Calculated properties

## (1̄11)-oriented monoclinic HfO₂ with a hydroxylated surface holding 2.3 terminal OH, 2.3 bridged OH and 2.3 H₂O per square nanometre, Hf atom (bonded to 4 N, and to O of the surface) of intact adsorbed Hf(NEtMe)4, coverage = 0.76/nm2
PBEsol ΔSCF on r2SCAN+rVV10 geometries results
remark: not checked against measurements; at best metastable, as a reacted form is lower; a bond of the surface opens; less sure for a transition metal in a compound
Hf 4f7/2 XPS chemical shift vs. Hf bonded to 4 N in TEMAHf vapor: -0.02 eV

## OH- and H-passivated Ge(100)-2×1 (one of each per dimer, OH lining one side of the row and H the other), Hf atom (bonded to 4 Cl, and to 2 O of the surface) of intact adsorbed HfCl4, coverage = 0.78/nm2
HSE06 ΔSCF on r2SCAN+rVV10 geometries results
remark: not checked against measurements; at best metastable, as a reacted form is lower; less sure, as electrons probably drifted into a level that the hole pulls down; less sure for a transition metal in a compound
shift in Hf 4f7/2 core ionisation energy relative to hafnium attached to 4 Cl in HfCl₄ gas: -2.66 eV

## fluorinated β-Ga2O3(010), with 2.9 terminal F and 8.7 bridging F per nm², Hf atom (in Cl3Hf; bonded to 3 Cl, and to 3 F of the surface) of reacted HfCl4 (split into Cl3Hf (on F and Ga) and Cl (on Ga)), coverage 0.73 per nm²
PBEsol ΔSCF on r2SCAN+rVV10 geometries results
remark: not checked against measurements; the surface is metastable, as it has a lower form; other products may be lower; less sure for a transition metal in a compound
shift in Hf 4f7/2 core ionisation energy relative to hafnium attached to 4 Cl in HfCl₄ gas: -0.10 eV

## α-cristobalite SiO2(101) with 4.9 single silanols per nm², Hf atom (in C6H16HfN2O; bonded to O and 2 N, and to 2 O of the surface) of the adsorbed product of the step O-Hf(NEtMe)3* + O → O-HfO(NEtMe)2* + NEtMe (earlier: Hf(NEtMe)4 binds at O-H and loses NEtMe as HNEtMe), coverage 0.61 per nm²
HSE06 ΔSCF on r2SCAN+rVV10 geometries results
remark: not checked against measurements; the product may have lower forms; less sure for a transition metal in a compound
Hf 4f7/2 XPS chemical shift vs. Hf bonded to 4 N in TEMAHf vapor: 1.24 eV